According to r²SCAN+rVV10, monoclinic YEr2Tl3S6 (C2/m, #12) has a distance to the next valence band of 1.03 eV.

At the r2SCAN level, hexagonal VAgS2 (P-6m2, #187) shows a net magnetic moment of 0.0 μB/atom.

At the r²SCAN+rVV10 level, trigonal CdCa2Cs3Br9 (P-3m1, #164) shows a nearest neighbours (Cd–Br) of 2.75 Å, a nearest neighbours (Ca–Br) of 2.82 Å and a nearest neighbours (Cs–Br) of 3.95 Å.

At the r²SCAN+rVV10 level, trigonal UNa2Br6 (P-31m, #162) shows a net magnetic moment of 0.0 μB/atom.

According to r2SCAN, orthorhombic Co4Ta3B7 (Cmcm, #63) has a states at the Fermi level of 0.35 per eV per atom.

At the r2SCAN level, Y4Ga2O9 (Pbcn) shows a field gradient Vzz (Ga) of -3.29 ×10²¹ V/m², a field gradient's asymmetry (Ga) of 0.48, a quadrupole coupling size (Ga) of 13.6 MHz and a highest NQR line (Ga) of 7.05 MHz.

At the r²SCAN+rVV10 level, monoclinic TcKBrCl6 (C2, #5) shows a nearest neighbours (Tc–Cl) of 2.30 Å, a nearest neighbours (Br–Cl) of 2.39 Å and a nearest neighbours (K–Cl) of 2.99 Å.

According to r²SCAN+rVV10, BaAuSbSe3 (P21/m) has a volume of 28 Å³/atom.

According to HSE06, monoclinic NpPb2NaO6 (P21/c, #14) has a calculated least direct gap of 2.49 eV, a calculated band gap with spin-orbit coupling of 2.17 eV and a calculated least direct gap with spin-orbit coupling of 2.17 eV.

According to r2SCAN, monoclinic Zn11ZrMg (C2/m, #12) has an elastic constant (C46) of -0.5 GPa.

At the r2SCAN level, cubic BiInRh (F-43m, #216) shows a reflectance (450 nm) of 60 %, a reflectance (550 nm) of 61 %, a reflectance (633 nm) of 56 % and a reflectance (650 nm) of 55 %.

At the r2SCAN level, Zr4Co2Al5 (P2/m) shows a formation energy of -0.4 eV/atom.

According to r2SCAN, trigonal CoGe4 (P3121, #152) has a volume of 16 Å³/atom.

At the HSE06 level, trigonal IrTlRbCl6 (P312, #149) shows a sizes of the largest moments within atomic spheres (Tl) of 0.21 μB and a sizes of the largest moments within atomic spheres (Ir) of 0.19 μB.

According to r²SCAN+rVV10, trigonal SmSrCsBr6 (P-31c, #163) has a mean electron effective mass of 9.50 m_e.

According to r²SCAN shifted to the HSE06 gap, hexagonal AcFrO2 (P63/mmc, #194) has a refractive index at 589 nm (across c) of 2.00 and a refractive index at 589 nm (along c) of 1.96.

At the r2SCAN level, cubic ZnPtPdMg (F-43m, #216) shows a colour CIELAB (L*) of 81, a colour CIELAB (a*) of 2, a colour CIELAB (b*) of 6 and a colour CIELAB (C*) of 6.

According to r²SCAN+U, tetragonal AlMoO9P2 (P4/ncc, #130) has a mean Bader basin volume (Al) of 3.5 Å³, a mean Bader basin volume (Mo) of 10.4 Å³, a mean Bader basin volume (P) of 2.7 Å³ and a mean Bader basin volume (O) of 16.7 Å³.

At the r2SCAN level, orthorhombic AlGd3S6 (Cmc21, #36) shows a hole mass (along c) of 0.62 m_e, a hole mass (along a) of 7.1 m_e and a hole mass (along b) of 13 m_e.

According to r2SCAN, C14 Os2Hf has an electrons per atom (filled shells, Hf 5d) of 3.0, a band centre from the Fermi level (filled shells, Hf 5d) of -2.90 eV, an electrons per atom (filled shells, Os 5d) of 6.9 and a band centre from the Fermi level (filled shells, Os 5d) of -3.57 eV.

At the HSE06 level, Rb2AgSn3S8 (R3m) shows a sizes of the largest moments within atomic spheres (Ag) of 0.23 μB and a sizes of the largest moments within atomic spheres (S) of 0.12 μB.

At the r2SCAN level, La2AgAl4Ge3 (P-4m2) shows a nearest neighbours (Al–Ge) of 2.59 Å, a nearest neighbours (Ag–Al) of 2.60 Å and a nearest neighbours (La–Al) of 3.31 Å.

At the r2SCAN level, tetragonal Fe2Mn2V2GeSi (P-4m2, #115) shows a reflectance (450 nm) of 68 %, a reflectance (550 nm) of 65 %, a reflectance (633 nm) of 64 % and a reflectance (650 nm) of 63 %.

According to r2SCAN, rhombohedral PaCd2TlO6 (R3, #146) has an electron mass (in the ab plane) of 0.52 m_e and an electron mass (along c) of 0.61 m_e.